DFT results

formula; space group; system; functional; shortest interatomic distance from Si in the bulk crystal (charge state -1) [Å]; Löwdin atomic charge on Si in the bulk (q = -1) [e]
AlP; F-43m; Si on P's site at the P core of the 30° Shockley partial, Burgers vector 1/6⟨112⟩, line along ⟨110⟩, glide plane (111), core structure: glide set, with its core atoms paired along the line, one defect per 15.5 Å of line; DFT-r2SCAN; 2.38; -0.44